Simulation summary

| Crystal | Space group | Theory | Specific heat cv at 298 K [kJ/(kg K)] |
|---|---|---|---|
| NiSiF6 | R-3 | r2SCAN+U | 0.739 |
| PdB2S4O16 | P-1 | r2SCAN+rVV10 | 0.642 |
| La4MnOS6 | P63mc | r2SCAN | 0.339 |
| Cs2CaThTe4 | P2/m | r2SCAN+rVV10 | 0.187 |
| Ag3TaSe4 | P-43m | r2SCAN+rVV10 | 0.233 |
| NaCu3F7 | C2/c | r2SCAN | 0.679 |
| Mg3ZnV8O16 | C2 | r2SCAN+U | 0.641 |
| Li2RuF6 | P42/mnm | r2SCAN | 0.791 |
| CaMg2VF8 | Cmmm | r2SCAN+U | 0.855 |
| CsBeAsO4 | Pna21 | r2SCAN | 0.438 |
| CaMg2F6 | C2/m | r2SCAN | 0.915 |
| GeSiAsP | P3m1 | r2SCAN+rVV10 | 0.420 |
| Ag3FeV2O8 | C2/c | r2SCAN+U | 0.453 |
| RbCrCl3 | C2/c | r2SCAN+U+rVV10 | 0.485 |
| Na2ZnSi2O6 | Fdd2 | r2SCAN | 0.730 |
| Rb2CuBr3 | Pnma | r2SCAN+rVV10 | 0.310 |
| Cd2TeS | I-42d | r2SCAN+rVV10 | 0.247 |
| Y2Cu2O5 | C2/m | r2SCAN | 0.473 |
| ZrOTe | P4/nmm | r2SCAN+rVV10 | 0.275 |
| Cs2MnF6 | Fm-3m | r2SCAN+U | 0.437 |
| Cu3VSe2S2 | Cmm2 | r2SCAN | 0.390 |
| Ni2Co(PO4)2 | P21 | r2SCAN+U | 0.594 |
| BaGeB2S6 | P1 | r2SCAN | 0.474 |
| kyanite (Al2SiO5) | - | r2SCAN | 0.748 |